| Crystal | Space group | Case | Theory | Remark | WF [eV] | lab value |
|---|---|---|---|---|---|---|
| Nb2 Te6 Zr1 | C2/m, No. 12 | freestanding sheet, 2L | optB86b-vdW | - | 4.95 | - |
| C1 Sc5 | R-3m, No. 166 | (11-20) slab, 6.5 Å thin film | r²SCAN+D3(BJ) | - | 3.03 | - |
| Ag7 Au2 Ga2 | C2/m, No. 12 | (010) slab, 8.0 Å thin film | HSE06 | - | 4.29 | - |
| D03-type V3Al | - | (110) slab, 6.4 Å thin film | PBEsol | - | 4.60 | - |
| Ga2 Ir1 La1 Ru1 | I-4m2, No. 119 | (100) slab, 6.5 Å thin film | vdW-DF-cx | - | 3.84 | - |
| ordered Ta0.5Nb0.5C | R3m, No. 160 | (11-20) slab, 4.6 Å thin film | r²SCAN+SOC | - | 3.88 | - |
| ordered Ba0.8Sr0.2Au | P4/mmm, No. 123 | (110) slab, 5.5 Å thin film | HSE06 | - | 2.15 | - |
| Mo2 Ti2 V1 | R-3m, No. 166 | (0001) slab, 18.0 Å thin film | r2SCAN | - | 3.53 | - |
| V4Mo5 | C2/m | (110) surface, 14.9 Å film | vdW-DF2 | - | 4.34 | - |
| Fe1 Mo1 Ni1 Rh1 | I-4m2, No. 119 | (100) slab, 3.6 Å thin film | r2SCAN | doubtful | 4.68 | - |
| Ga3 Ir2 Pd1 | P4/mmm, No. 123 | (101) slab, 8.4 Å thin film | HSE06 | - | 4.14 | - |
| Y6MnAs2 | P-62m | (10-10) surface, 6.7 Å film | PBEsol | - | 2.95 | - |
| TiTa2Nb2 | C2/m | (100) surface, 13.4 Å film | HISS | - | 3.76 | - |
| Zr3FeAl3Si2 | P-62m | (10-10) surface, 11.4 Å film | r2SCAN | - | 3.59 | - |
| Ag4Al3 | Immm | (100) surface, 6.1 Å film | r2SCAN | - | 4.17 | - |
| L21 Ni2MnIn | - | (110) slab, 6.3 Å thin film | AM05 | - | 4.32 | - |
| Bi2 Ca3 Sb1 | P63/mcm, No. 193 | (10-10) slab, 14.3 Å thin film | vdW-DF-cx | doubtful | 3.55 | - |
| Hf3IrAu2Al3 | P-62m | (10-10) surface, 5.8 Å film | r²SCAN+SOC | - | 3.59 | - |
| Hf1 Mg1 Pd1 Pt1 | F-43m, No. 216 | (110) slab, 9.1 Å thin film | HSE06 | - | 4.07 | - |
| B4 Nb3 | Immm, No. 71 | (100) slab, 4.7 Å thin film | r2SCAN | - | 4.25 | B4 Nb3 (Immm): work function 3.88 eV (extrapolated to 0 K from linear high-temperature dependence) |
| Sc6GeTe5 | C2/m | (010) surface, 12.2 Å film | PBEsol | - | 3.38 | - |
| Hf2 Ni2 Ti1 | Immm, No. 71 | (001) slab, 4.2 Å thin film | PBEsol | - | 3.46 | - |
| Nb3 Ru1 | Cmcm, No. 63 | (001) slab, 9.0 Å thin film | PBEsol | - | 4.46 | - |
| Sc6SiS5 | C2/m | (010) surface, 16.5 Å film | PBEsol | - | 3.05 | - |
| niobium metal | - | (001) surface slab, thickness of about 14 Å, with substitution of the outermost Nb by Ti | HSE06 | doubtful | 4.02 | - |
| Hf1 S2 Sn1 Te2 | P2/m, No. 10 | freestanding sheet, 1-layer-thick film | r²SCAN+D3(BJ) | doubtful | 5.45 | - |
| InAlTe3 | R3m | sheet, 2 layers | vdW-DF3-opt1 | doubtful | 5.26 | - |
| ordered RhZn2Ge0.5Si0.5 | P-6m2, No. 187 | (11-20) slab, 8.1 Å thin film | r²SCAN+SOC | - | 4.75 | - |
| Ni2 W1 | P6/mmm, No. 191 | (10-10) slab, 10.5 Å thin film | HSE06 | - | 4.89 | - |
| HfFe4Ge2 | P42/mnm | (100) surface, 6.9 Å film | r2SCAN | - | 4.55 | - |
| As1 Fe3 | P63/mmc, No. 194 | (0001) slab, 4.2 Å thin film | BEEF-vdW | - | 4.65 | - |
| NbMoO4 | I-4m2 | (100) surface, 6.0 Å film | r2SCAN | - | 4.01 | - |